Simulation summary

compound  symmetry  functional  result
cobalt oxide hydroxide  P2_12_12_1, orthorhombic  r2SCAN  net magnetization 0.0 μB/atom
Cu2OCl2  I41/amd  PBE  net magnetization 0.0 μB/atom
MgB7  Cmmm  PBE  E_form 0.0 eV atom⁻¹
sodium lutetium double tungstate  I-4, tetragonal  HSE06  calculated smallest valence-to-conduction band separation at the same k-point 5.25 eV
BiEuO2Br2  P4mm, tetragonal  PBEsol  energy to promote an f electron to empty band states (Hubbard-I limit) 8.6 eV
CoFe3Lu2  R-3m, rhombohedral  r2SCAN  atomic volume 15 Å³ per atom
LiFeF4  R-3  r2SCAN  atomic volume 11 Å³ per atom
Zr2V3Al  P63/mmc  r2SCAN  net magnetization 0.2 μB/atom
Cs3NiO4  P1, triclinic  r²SCAN+U  E_form -1.2 eV atom⁻¹
Fe3TaB2  P6/mmm, hexagonal  r2SCAN  E_form -0.2 eV atom⁻¹
Ta4C2N  P6_3/mmc, hexagonal  r2SCAN  D_calc 14.87 g/cm³; E_hull (compound itself excluded from the hull) 65 meV/atom; cohesive energy per atom 8.24 eV atom⁻¹; D(E_F) 0.30 per eV per atom
VTlK2S4  I-42m, tetragonal  DD-r²SCANH with spin-orbit coupling  calculated energy gap 3.1 eV